PBEsol predicts that the (10-10) surface plane of Ga3PAs2 (space group P63mc) (6.8 Å film) has an average nearest-neighbour interatomic distance of 2.365 Å, an extent of the slab's atomic coordinates along the surface normal of 5.173 Å and a min. internuclear distance of 2.262 Å. HSE06 predicts that the (11-20) surface of CuPt-ordered In2AsSb (space group R3m) (6.8 Å film) has an ionization potential (IP) of 5.11 eV.